First-principles data

formula & space group & system & method & electronic DOS in a window of about ±0.4 eV centered on the Fermi energy [states/eV per atom] \\
\hline
Au3Cu & C2/m & Hg substituting for Au (site 2 of 3), 1 in 24 & HISS & 0.236 \\